[HSE06] 4H-carborundum, (C_i + B_Si) complex, charge-state-specific ground-state geometry (remark: not checked against measurements): lowest eigenvalue of the elastic dipole tensor in charge state -1, with the Fermi level at the VBM (positive for lattice expansion) = -11.4 eV, middle eigenvalue of the elastic dipole tensor, charge state -1, EF at the valence band maximum (positive for lattice expansion) = -1.3 eV, highest elastic dipole principal value for the defect with charge -1, Fermi level at the top of the valence band (expansion positive) = 21.1 eV
[PBEsol on HSE06 geometries] alpha-quartz silicon(IV) oxide (space group P3_221, no. 154), point defect Tc_Si, q = +1, S = 1, approximate C2 symmetry: total spin population on the O atoms = 0.67 electrons, total spin population on the Si atoms = 0.04 electrons, total spin population on the Tc atoms = 1.29 electrons
[r2SCAN on r2SCAN+rVV10 geometries] NH2- and NH-covered beta-phase Si3N4(0001) (6.0 and 6.0 per nm², respectively), surface N atom (bonded to H and Si, and to Si of the adsorbate; donating an H bond to N; level with the adsorbate-free surface's top heavy atom) beside the adsorbed product of the step N-Si(SiCl3)Cl2* + N2H4 → N-Si(SiCl3)Cl(NHNH2)* + HCl (earlier: Si2Cl6 binds at N-H and loses Cl as HCl; SiCl3 = trichlorosilyl), adsorbate coverage of 0.67 per nm² (remark: the product may have lower forms): initial-state Bader charge of N (no core hole) = -2.03 e, final-state Bader charge of N, including the core-hole charge = -1.60 e
[PBEsol on HSE06 geometries] m-zirconium(IV) oxide, (Sr_Zr + Nb_Zr) complex, charge -2, spin 1/2, about C1 symmetry, nucleus: O with 1 Nb at 2.04 Å and 2 Zr at 2.08 to 2.14 Å, 2.04 Å from the atom with the most spin: a_iso(¹⁷O) = 3.63 MHz, uniaxial hyperfine constant b of the oxygen-17 nucleus (A∥ = a + 2b) = -3.11 MHz, ¹⁷O quadrupolar coupling constant CQ = -1.51 MHz, Voronoi spin population of the atom = 0.033 electrons
[LAK on r2SCAN geometries] amorphous gallium-zinc oxide (1:5 Ga:Zn), O atom (bonded to 4 Zn; 3.23 Å from the defect) at an O vacancy (charge 0; the missing O was bonded to 4 Zn; nearest metals Zn at 1.5 Å, Zn at 1.7 Å, Zn at 2.4 Å, Zn at 2.9 Å and Zn at 3.0 Å) (remark: such values missed their lab check; a learned potential made the glass; includes a lasting rearrangement of the glass): electric quadrupole coupling constant C_Q of the O-17 nucleus = -1.84 MHz
[PBEsol ΔSCF on r2SCAN+rVV10 geometries] (0001)-oriented AlN with three-quarters of a monolayer of fluorine atoms, referenced to the topmost aluminum layer, surface Al atom (bonded to 3 N; 2.0 Å below the adsorbate-free surface's top heavy atom) beside intact adsorbed acetylacetone (enol), adsorbate coverage of 1.00 per nm² (remark: its lab check passed, but had no case like this; the slab has an unscreened polarization field; the slab's own field lowers the top's lines by roughly 0.55 eV against the substrate's; its calibration, in a metal, may not carry over; a bond of the surface opens): EB(Al 2p3/2) (adsorbate-free surface E_vac = 0, calibrated to one experimental line) = 80.55 eV
[r2SCAN] amorphous indium-zinc oxide (5:1 In:Zn), O atom (bonded to 3 In and 1 Zn; 2.91 Å from the defect) at an O vacancy (charge +2; the missing O was bonded to 3 In; nearest metals In at 2.3 Å, In at 2.5 Å, In at 3.0 Å, In at 3.6 Å and In at 3.7 Å) (remark: such values missed their lab check; a learned potential made the glass; includes a lasting rearrangement of the glass; the sign means little, as η is near 1): electric quadrupole coupling constant C_Q of the O-17 nucleus = -2.07 MHz, EFG asymmetry parameter η = 0.92
[HSE06] monoclinic hafnium(IV) oxide (space group P2_1/c, no. 14), (Cu_i + C_O) complex, charge 0, spin 1/2, on the O site with 4 Hf at a mean 2.20 Å, about C1 symmetry, nucleus: Cu with 1 C at 1.87 Å, 2 O at 1.91 to 1.98 Å and 3 Hf at 2.59 to 2.72 Å, part of the defect, 1.87 Å from the atom with the most spin (remark: transition-metal guests' couplings missed their lab check; much of the isotropic part may be the PAW potential's error; the orbital term is left out, and may be large): smallest-magnitude principal value of the ⁶³Cu hyperfine tensor = -57.6 MHz, ⁶³Cu principal hyperfine coupling constant (intermediate in magnitude) = -84.7 MHz, ⁶³Cu principal hyperfine coupling constant (largest in magnitude) = -216 MHz, ⁶³Cu Fermi contact term due to core polarisation = -30.7 MHz
[r2SCAN-D4/SMD//B3LYP-D4] the aqueous cleavage of the In-O bond of InCl2(H2O)-OIn(OH)2(H2O) (a cluster model of In2O3) by HF with H3O⁺, 3 further explicit waters, etchant at 1 mol/L, its parts already together, an alternative to the lowest path found, a path on which the metal first binds the new group (remark: this method missed its lab check; rough, as a constrained structure stands in for a saddle; a structure keeps a stray imaginary mode; the metal has fewer neighbors than in many solids, so may react far more easily than its film; the metal may hold too few waters; ωB97M-V's barriers on metals are below measured ones; forms with a further bridge, which can be much lower, were left out): activation free energy at 25 °C (largest rise from the reactants or any earlier minimum) = 51.0 kJ/mol
[PBEsol] Ca-doped wurtzite ZnO with Ca on 16.7% of cation sites, zero stress, one Zn40Ca8O48 SQS supercell, best unconstrained minimum-energy path found for switching 48 f.u. (remark: not checked against measurements): energy barrier for polarization reversal = 44.9 meV per formula unit
[r2SCAN] alpha-aluminum(III) oxide, (O_i + La_Al) complex, charge state -2 (remark: such values missed their lab check): initial-state O 1s BE shift vs. pristine bulk (one atom, 1.2 Å from defect center) = -0.73 eV, initial-state O 1s ΔBE referenced to the defect-free host (1 atom, distance to defect center 1.6 Å, algebraic minimum over 2 nonequivalent sites at that distance) = -2.19 eV, initial-state chemical shift of the oxygen 1s binding energy, referenced to the perfect lattice, for the atom with the higher value of 2 distinct kinds lying 1.6 Å from the centre of the defect = -2.04 eV, initial-state O 1s BE shift vs. pristine bulk (one atom, 2.7 Å from defect center) = -1.02 eV, initial-state O 1s BE shift vs. pristine bulk (one atom, 3.1 Å from defect center) = -1.07 eV, initial-state O 1s BE shift vs. pristine bulk (one atom, 3.5 Å from defect center) = -1.62 eV
[rev-vdW-DF2] Ru(0001) (clean), band of the symmetric Ru-N stretch of N bonded to C and three Ru (mixed with the motion of the slab's own bonds; one mode per cell) at the reacting site after the step NMe2* → NMe* + CH3* (earlier: NMe2 is adsorbed alone), cell area 1.0 nm² (remark: such values missed their lab check in r2SCAN+rVV10; the product may have lower forms): vibrational frequency in the harmonic approximation = 411 1/cm
[rev-vdW-DF2] the reaction CHCC* → CCC* + H* on Al/Ru-terminated RuAl(110): breaking C-H bond distance at the TS = 1.55 Å, rigid-slab imaginary frequency at the first-order saddle point, given as a positive number = 905 1/cm, net charge on the adsorbate at the saddle point (Bader partitioning) = -1.52 e, ΔE_ZPE‡ for the forward reaction = -0.15 eV
[r2SCAN-D4/SMD//B3LYP-D4 with no outer waters] aqueous conversion of [Sc(C2H5O7P2)(H2O)4] (pentagonal bipyramidal, singlet, ligand bound by 3 phosphoryl O, protonated at alcohol O and phosphoryl O) to [Sc(C2H6O7P2)(OH)(H2O)3] (octahedral, singlet, ligand bound by 2 phosphoryl O, protonated at alcohol O and phosphoryl O ×2), balanced by liquid water; ligand, in any protonation state: 1-hydroxyethane-1,1-diphosphonate (remark: not checked against measurements): standard Gibbs energy difference (products − reactants) at 25 °C = 8.2 kJ/mol
[PBEsol ΔSCF on r2SCAN+rVV10 geometries] bare β-Ga2O3(010), surface O atom (bonded to 2 Ga, and to Si of the adsorbate; level with the adsorbate-free surface's top heavy atom) beside reacted Si2H6 (split into H5Si2 (on O) and H (on Ga)), coverage 0.73 per nm² (remark: its lab check passed, but had no case like this; the surface is metastable, as it has a lower form; other products may be lower): EB(O 1s) (adsorbate-free surface E_vac = 0, calibrated to one experimental line) = 537.45 eV, O 1s binding energy shift relative to the substrate peak = 1.02 eV
[DD-PBE0 on HSE06 geometries] elemental silicon-I, (Fe_i + Au_Si) complex, 0 charge state, S = 3/2, symmetry close to Cs: total spin population on the Au atoms = 0.01 electrons, total spin population on the Fe atoms = 2.52 electrons, total spin population on the Si atoms = 0.47 electrons